- HfZrIr (space group Pnma): DFT (r2SCAN) nearest-neighbour bond length d(Zr–Ir) 2.65 Å, nearest-neighbour bond length d(Hf–Ir) 2.67 Å
- Li₃Er₂YSe₆ (space group C2/m): DFT (r2SCAN) (remark: 4f levels left out) theoretical bandgap 2.0 eV